{"formula": "Σ59 (7-13)[11-2] symmetric tilt grain boundary in rock-salt TaC", "xc": "PBEsol + Landauer transport", "remark": "the same calculation in r2SCAN missed its lab check on pure metals' clean boundaries", "ASR (area-specific resistance) [fΩ m²]": 1.33, "mean electron reflectance [%]": 58.2, "Landauer conductance per unit area [×10¹⁵ S/m²]": 0.4379}
{"formula": "asymmetric 52.2° grain boundary (5 -11 3)/(-5 -9 7) (Σ31) in fcc Ir", "xc": "r²SCAN + Landauer transport", "remark": "this method missed its lab check", "ASR (area-specific resistance) [fΩ m²]": 0.584, "mean electron reflection probability for incidence from the (5 1̄1 3) grain [%]": 54.7, "mean electron reflection probability for incidence from the (5̄ 9̄ 7) grain [%]": 52.7, "Landauer conductance per unit area [×10¹⁵ S/m²]": 0.9194}
{"formula": "the Σ13 (510)[001] symmetric tilt grain boundary in bcc Nb", "xc": "r²SCAN + Landauer transport", "remark": "this method missed its lab check", "ASR (area-specific resistance) [fΩ m²]": 0.443, "mean electron reflectance [%]": 46.1, "Landauer conductance per unit area [×10¹⁵ S/m²]": 1.041}
{"formula": "Σ3 (331̄)/(1 1 13)[11̄0] asymmetric tilt grain boundary in fcc Cu", "xc": "r²SCAN + Landauer transport", "remark": "this method missed its lab check", "ASR (area-specific resistance) [fΩ m²]": 0.114, "mean electron reflection probability for incidence from the (331̄) grain [%]": 13.2, "mean electron reflection probability for incidence from the (1 1 13) grain [%]": 9.85, "Landauer conductance per unit area [×10¹⁵ S/m²]": 1.005}
{"formula": "Σ3 (557̄)/(1̄1̄3)[11̄0] asymmetric tilt grain boundary in fcc Al", "xc": "PBEsol + Landauer transport", "remark": "the same calculation in r2SCAN missed its lab check; a lower structure may exist", "ASR (area-specific resistance) [fΩ m²]": 0.240, "mean electron reflection probability for incidence from the (557̄) grain [%]": 25.4, "mean electron reflection probability for incidence from the (1̄1̄3) grain [%]": 27.5, "Landauer conductance per unit area [×10¹⁵ S/m²]": 1.101}
{"formula": "C54 TiSi2(001) / 7.7 F atoms per nm² / bcc Mo(110) junction", "case": "bottom-to-top sequence, commensurate at 4:11 surface unit cells, largest strain 2%, close-packed rows of consecutive crystals misoriented by 13°, indexed with a < b < c", "xc": "r²SCAN + Landauer transport", "remark": "this method missed its lab check on sharp joins of pure metals; an idealized interface; a lower structure may exist", "ASR (area-specific resistance) [fΩ m²]": 3.97, "average reflection probability for electrons incident from the lower TiSi₂ [%]": 64.8, "⟨R⟩ for electrons impinging from the top Mo lead [%]": 83.8, "Landauer conductance per unit area [×10¹⁵ S/m²]": 0.1872}
{"formula": "Σ57 (227)[1-10] symmetric tilt grain boundary in bcc W", "xc": "PBEsol + SOC + Landauer transport", "remark": "the same calculation in r2SCAN missed its lab check", "ASR (area-specific resistance) [fΩ m²]": 1.65, "mean electron reflectance [%]": 57.1, "Landauer conductance per unit area [×10¹⁵ S/m²]": 0.3452}
{"formula": "Σ41 (443)[1-10] symmetric tilt grain boundary in CsCl-type NiAl", "xc": "PBEsol + Landauer transport", "remark": "the same calculation in r2SCAN missed its lab check on pure metals' clean boundaries", "ASR (area-specific resistance) [fΩ m²]": 0.735, "mean electron reflectance [%]": 44.2, "Landauer conductance per unit area [×10¹⁵ S/m²]": 0.6008}
{"formula": "Rh/F/Rh sandwich with fcc (111) leads and an F coverage of 12.4 atoms/nm²", "case": "listed bottom first, close-packed rows parallel across the junction, the two leads twinned", "xc": "r²SCAN + Landauer transport", "remark": "this method missed its lab check on sharp joins of pure metals; an idealized interface; it has moments that may be an artifact", "ASR (area-specific resistance) [fΩ m²]": 1.04, "mean electron reflectance [%]": 69.2, "Landauer conductance per unit area [×10¹⁵ S/m²]": 0.6682}
{"formula": "osmium-rich antiphase boundary in CsCl-type OsAl lying on (1 1 1) with a phase shift of 1/2[1 1̄ 1]", "xc": "PBEsol + SOC + Landauer transport", "remark": "the same calculation in r2SCAN missed its lab check on pure metals' clean boundaries", "ASR (area-specific resistance) [fΩ m²]": 3.08, "mean electron reflectance [%]": 79.2, "Landauer conductance per unit area [×10¹⁵ S/m²]": 0.2575}
{"formula": "Σ25 (430)[001] symmetric tilt grain boundary in fluorite NiSi2", "xc": "PBEsol + Landauer transport", "remark": "the same calculation in r2SCAN missed its lab check on pure metals' clean boundaries; the boundary changed form in its last relaxation", "ASR (area-specific resistance) [fΩ m²]": 2.40, "mean electron reflectance [%]": 58.0, "Landauer conductance per unit area [×10¹⁵ S/m²]": 0.2418}
{"formula": "asymmetric 44.4° grain boundary (1 -11 5)/(-1 -1 1) (Σ21) in CsCl-type RhAl", "xc": "PBEsol + Landauer transport", "remark": "the same calculation in r2SCAN missed its lab check on pure metals' clean boundaries; may not be converged", "ASR (area-specific resistance) [fΩ m²]": 3.41, "mean electron reflection probability for incidence from the (1 1̄1 5) grain [%]": 60.9, "mean electron reflection probability for incidence from the (1̄ 1̄ 1) grain [%]": 58.8, "Landauer conductance per unit area [×10¹⁵ S/m²]": 0.1754}
{"formula": "the bcc Mo(110) / 7.1 Si atoms per nm² / bcc Mo(110) junction", "case": "listed from the bottom up, close-packed rows parallel", "xc": "PBEsol + Landauer transport", "remark": "the same calculation in r2SCAN missed its lab check on sharp joins of pure metals; an idealized interface; a lower structure may exist", "ASR (area-specific resistance) [fΩ m²]": 1.12, "mean electron reflectance [%]": 57.2, "Landauer conductance per unit area [×10¹⁵ S/m²]": 0.5108}
{"formula": "the asymmetric 28° grain boundary (-5 5 -6)/(-1 1 -4) in θ-CuAl2", "xc": "r²SCAN + Landauer transport", "remark": "this method missed its lab check on pure metals' clean boundaries; may not be converged", "ASR (area-specific resistance) [fΩ m²]": 1.21, "mean electron reflection probability for incidence from the (5̄ 5 6̄) grain [%]": 53.6, "mean electron reflection probability for incidence from the (1̄ 1 4̄) grain [%]": 57.1, "Landauer conductance per unit area [×10¹⁵ S/m²]": 0.4564}
{"formula": "fcc Rh(111)/hcp Ti(0001)/fcc Rh(111) junction with 7 atomic layers of Ti", "case": "stack listed bottom to top, 16:13:16 surface unit cells, maximum strain 1%, twist between close-packed rows of successive crystals 14° then 14°, leads twinned", "xc": "PBEsol + Landauer transport", "remark": "the same calculation in r2SCAN missed its lab check on sharp joins of pure metals; an idealized interface", "ASR (area-specific resistance) [fΩ m²]": 3.24, "mean electron reflectance [%]": 87.8, "Landauer conductance per unit area [×10¹⁵ S/m²]": 0.2709}
{"formula": "the hcp Ru(0001) / bcc Mo(110) junction", "case": "the lowest in energy of 3 small samples, listed from the bottom up, matched at 15:14 surface cells, strained by up to 1.4%, each crystal's close-packed rows turned from the last one's by 11°, with about 50% of the atoms exchanged at random between the two interfacial planes", "xc": "PBEsol + Landauer transport", "remark": "the same calculation in r2SCAN missed its lab check on sharp joins of pure metals; the mixing is imposed, and needn't be stable", "ASR (area-specific resistance) [fΩ m²]": 0.879, "R̄ (incident from bottom Ru) [%]": 62.0, "⟨R⟩ for electrons impinging from the top Mo lead [%]": 48.5, "Landauer conductance per unit area [×10¹⁵ S/m²]": 0.6286}